Calculated properties

- AlH2(Me-amd) adsorbed on Al-terminated Ni2Al3(10-11), Me-amd: N,N'-dimethylacetamidinate: RPBE//rev-vdW-DF2 (remark: the same calculation in rev-vdW-DF2 missed its lab check on binding energies) ΔG_ads (harmonic approximation, 200 °C, 10 Pa) 0.43 eV, ΔG_ads (harmonic approximation, 300 °C, 10 Pa) 0.78 eV, ΔG_ads (harmonic approximation, 400 °C, 10 Pa) 1.13 eV
- lone Bi ad-atom on Ta(100): GGA-PBEsol (remark: the same calculation in r2SCAN+rVV10 missed its lab check on metal adatoms) Eb of the adatom relative to the free atom (negative = bound) -5.200 eV
- clean GaAs(110), Cl atom (bonded to Ta; one of 5 alike) of intact adsorbed TaCl5, adsorbate coverage of 0.74 per nm²: HSE06 ΔSCF on r2SCAN+rVV10 geometries (remark: not checked against measurements; less sure, as electrons probably drifted into a level that the hole pulls down) ΔBE Cl 2p3/2 vs. gaseous TaCl₅ reference averaged over 5 Cl atoms bonded to Ta -1.93 eV
- gaseous B(OiPr)3, name: triisopropoxyborane: G0W0@ωB97X-D3(BJ)//ωB97X-D3(BJ) BE of occupied level 1 (levels counted from the highest, degeneracies grouped) 10.3 eV, BE of occupied level 2 (levels counted from the highest, degeneracies grouped) 11.3 eV, BE of occupied level 3 (levels counted from the highest, degeneracies grouped) 11.7 eV, BE of occupied level 4 (levels counted from the highest, degeneracies grouped) 11.7 eV, BE of occupied level 5 (levels counted from the highest, degeneracies grouped) 12.7 eV, BE of occupied level 6 (levels counted from the highest, degeneracies grouped) 12.8 eV
- substitutional lanthanum (La_Hf) near the interface in an amorphous HfO₂-on-InGaZn₄O₇ stack, both layers amorphous, 0.8 Å into the amorphous HfO2 from interface 1, at a site bonded to 5 O, Fermi level at the VBM of amorphous InGaZn4O7, against double hcp La and hcp Hf: r²SCAN (remark: one site in one model; not checked against measurements) formation energy, charge state +1 1.79 eV, formation energy, charge state 0 2.96 eV, formation energy, charge state -1 3.40 eV
- bare Rh(111), O atom (bonded to N) of intact adsorbed Co(CO)3(NO), coverage 1.01 per nm²: PBEsol ΔSCF on r2SCAN+rVV10 geometries (remark: not checked against measurements; at best metastable, as a reacted form is lower; a charge-transfer final state, so the main line may lie higher) BE(O 1s) + Φ(adsorbate-free surface) − BE(O 1s, O bonded to N in Co(CO)₃(NO) gas) -2.27 eV
- ClF₃ on 2×1-reconstructed Si₀.₅Ge₀.₅(100) with both atoms of each dimer capped by one Cl, adsorbed without dissociation, 0.82/nm²: HSE06-D3//r2SCAN+rVV10 (remark: not checked against measurements; one random arrangement of the alloy; at best metastable, as a reacted form is lower in r2SCAN+rVV10) adsorption energy (negative if bound) -0.23 eV
- IGZO (space group R3m, #160), silicon interstitial defect (Siᵢ), ordered approximant, net defect charge +4 e, 1×10²⁶ defects/m³, e-ph scattering omitted: r2SCAN + T-matrix and Boltzmann transport (remark: this method missed its lab check on dopants that give free carriers; the defect's scattering is probably a little low; the real, disordered material conducts heat much less well; rough, as an atom is too loosely held to be harmonic; its structure depends on the supercell's size) lattice thermal conductivity perpendicular to the c axis at 300 K 10.9 W/m·K, κph(300 K) along c 7.55 W/m·K
- Si–Si bond scission by OH⁻ in water for the silicon model cluster Si(SiH₃)₂(OH)–SiH₃, microsolvated by 6 extra waters, 1 mol/L etchant, associative route: r2SCAN-D4/SMD//B3LYP-D4 (remark: this method missed its lab check) relative Gibbs energy of the pre-reactive complex (25 °C, separated reactants as zero) -24.4 kJ/mol, relative Gibbs energy of TS1 (Si-O bond forming and H transfer, 25 °C, separated reactants taken as zero) 26.1 kJ/mol, G_rel of the 1st intermediate (adduct, T = 25 °C, referenced to separated reactants) 14.7 kJ/mol, relative Gibbs energy of TS2 (Si-Si cleavage, 25 °C, separated reactants = 0) 33.6 kJ/mol, G_rel of intermediate 2 after bond scission and attachment of a new group to the center (25 °C, reference: separated reactants) 7.8 kJ/mol, relative Gibbs energy of the third transition state (hydrogen transfer, 25 °C, separated reactants = 0) -0.2 kJ/mol
- non-crystalline In–Ga–Zn oxide with [In]:[Ga]:[Zn] = 2:1:2, O atom (bonded to 1 In and 3 Zn; 3.05 Å from the defect) at an O vacancy holding one H (charge +1; as H on metal; the missing O was bonded to 2 Ga and 1 Zn; nearest metals Ga at 1.7 Å, Zn at 2.1 Å, Ga at 2.8 Å, Zn at 2.9 Å and In at 3.4 Å): HSE06 on r2SCAN geometries (remark: such values missed their lab check; a learned potential made the glass; includes a lasting rearrangement of the glass) ¹⁷O C_Q 1.66 MHz
- (101)-oriented alpha-cristobalite SiO₂ with 4.9 Q3 Si-OH surface sites per nm², band of the umbrella of CH3 bonded to N (4 modes per cell) at the reacting site after the step O-SiMe3* + SiH(NMe2)3 → O-SiH(NMe2)2* + SiMe3(NMe2) (earlier: SiMe3(NMe2) binds at O-H and loses NMe2 as HNMe2), in-plane cell area of 1.6 nm²: rev-vdW-DF2 (remark: not checked against measurements; the product may have lower forms) IIR per cell (E ⊥ surface) 1.3 km/mol
- 4H-carborundum, beryllium atom occupying a carbon lattice site (Be_C), 4H polytype, charge +3, spin 1/2, on the quasi-cubic site of C, about C1 symmetry, nucleus: Si with 4 C at 1.87 to 1.89 Å, 3.07 Å from the atom with the most spin: HSE (remark: the isotropic part lacks core polarization) smallest-magnitude principal value of the ²⁹Si hyperfine tensor -33.1 MHz, ²⁹Si A-tensor principal component of second-largest magnitude -33.3 MHz, largest-magnitude principal value of the ²⁹Si hyperfine tensor -35.9 MHz
- 3R-moly disulfide, boron interstitial defect (Bᵢ): DD-RSH-CAM dNN(B–S) at q = -2 1.70 Å
- elemental silicon, magnesium interstitial defect (Mgᵢ), charge +1, spin 1/2, about Td symmetry, nucleus: Mg with 10 Si at 2.50 to 2.78 Å, part of the defect and with the most spin: PBEsol on HSE06 geometries (remark: probably depends on the cell's size; sensitive to the k-mesh; the isotropic part lacks core polarization) ²⁵Mg isotropic hyperfine coupling constant -79.3 MHz, b(²⁵Mg) = (A∥ − a)/2 0.00 MHz
- monoclinic zirconium(IV) oxide, complex formed by a scandium atom occupying a zirconium lattice site and a tantalum atom occupying a zirconium lattice site (Sc_Zr–Ta_Zr), charge -1, spin 1/2, about C1 symmetry, nucleus: O with 1 Ta at 2.02 Å and 2 Zr at 2.09 to 2.15 Å, 2.02 Å from the atom with the most spin: HSE p-orbital spin population in the atom's PAW sphere -0.001 electrons
- Pt interstitial in a-Ru₇₂B₂₈, relaxed from the largest voids, site-averaged: r²SCAN (remark: a learned potential made the glass) QB(Pt), relaxed site -0.54 e, Pt Bader volume at the local minimum 16.7 Å^3, local moment on the Pt atom at its resting site 0 Bohr magnetons, distance from Pt to its nearest neighbor at rest 2.14 Å
- Mo on Hf's site in a stack of monoclinic HfO2(010) between Mo(110) electrodes, in monoclinic HfO₂, 10.4 Å from the outermost electrode layer at interface 1, site with 7 O nearest neighbours, areal density 9.4×10¹³ cm⁻²: LAK (remark: one site in one model; not checked against measurements) formation energy at the electrode's Fermi level (against bcc Mo and hcp Hf) 5.21 eV
- fluorinated m-ZrO₂(1̄11) with 18.0 F/nm², reaction Zr* + 4 F* + 3 CH3SH(g) → Zr vacancy + ZrF(SCH3)3(g) + 3 HF(g) at a top Zr atom (originally bonded to 6 F; already out on the surface, 6.4 Å from its lattice site), rebuilt surface structure, A_cell = 1.33 nm²: ωB97M-V//r2SCAN+rVV10 (remark: r2SCAN+rVV10 missed its lab check on which materials etch; the surface has many rebuilt forms, and lower ones may exist; the surface is metastable, as it has a lower form) overall reaction energy per atom removed 5.39 eV
- monoclinic HfO2 (space group P21/c), interstitial Cu, charge +1, no free-carrier scattering, averaged over directions: HSE06 (partly with r2SCAN force constants) + T-matrix and Boltzmann transport (remark: the same calculation in r2SCAN missed its lab check on dopants that give free carriers; the defect's scattering is probably a little low; the host's anharmonic force constants fit less well than usual; rough, as an atom is too loosely held to be harmonic) lattice thermal conductivity at 300 K for a defect concentration of 1 × 10¹⁷ cm⁻³ 13.1 W/m·K, κph (T = 300 K, n_def = 1 × 10¹⁸ cm⁻³) 13.0 W/m·K, phononic thermal conductivity at 300 K with 1 × 10¹⁹ defects per cubic centimetre 12.8 W/m·K, lattice thermal conductivity κL (300 K, 1e20 defects/cm³) 11.2 W/m·K, kL (300 K, defect conc. 1e21 cm⁻³) 6.61 W/m·K
- In-Zn-O in the amorphous phase (In:Zn at. ratio 1:5), O atom (bonded to 4 Zn; 2.53 Å from the defect) at interstitial H (charge -1; as H on metal; nearest metals Zn at 1.6 Å, Zn at 1.6 Å, Zn at 2.6 Å, Zn at 2.7 Å and Zn at 2.9 Å): r²SCAN (remark: such values missed their lab check; a learned potential made the glass; the structure isn't a minimum in HSE06; usually not the lowest form at this charge; includes a lasting rearrangement of the glass) ¹⁷O C_Q 2.63 MHz, asymmetry ηQ of the quadrupole coupling tensor 0.31
- the reaction SiHCl3* → SiHCl2* + Cl* on Si-terminated tetragonal MoSi2(112) precovered with 3.6 (Cp) per nm², 1.65 nm² cell: harmonic transition-state theory on RPBE//rev-vdW-DF2 (remark: the layer rearranges into a higher form than its reference, and a lower one may exist; the barrier may be too high, as the path starts above the reactants' lowest state; the search may have missed a lower arrangement of the layer; DFT didn't follow the whole path) log10 of the reverse rate coefficient in s⁻¹ per surface site at 300 °C, for unit coverages of the reacting species -4.8
- S diffusion in bulk Ru: RPBE (remark: the same calculation in r2SCAN missed its lab check) relative energy of substitutional S, referenced to the most stable S state there 0.00 eV, energy of the S–vacancy complex on Ru sites above the most stable S configuration there 1.69 eV, energy penalty for S as an interstitial or interstitialcy relative to its most stable state there 1.91 eV
- pristine Co(0001), C atom (bonded to 2 O and C) of intact adsorbed tBuCOOH, adsorbate coverage of 1.19 per nm²: PBEsol ΔSCF on r2SCAN+rVV10 geometries (remark: not checked against measurements) core-level C 1s binding-energy shift (relative to C bonded to 2 O and C in gaseous tBuCOOH, after adding the adsorbate-free surface's work function) -2.07 eV
- oxygen vacancy near the a-HfO₂/a-Al₂O₃ interface, within a-Al₂O₃, 3.0 Å beyond interface 1, first shell of 3 Al: HSE (remark: one site in one model; a lower structure may be missing; this method missed its lab check; includes rebonding) mass-weighted atomic displacement on charge capture or emission, ΔQ (+2/0) 23.5 amu^½ Å